When Ir at the [001] Σ13 (510) symmetric tilt grain boundary in bcc Mo (solute swapped for a Mo atom 1.3 Å from the plane of the boundary, one per 0.76 nm² of boundary area) is calculated with r2SCAN (remark: this method missed its lab check), the solute segregation energy, referenced to a substitutional site in bulk Mo (negative values favour segregation) is -1.03 eV.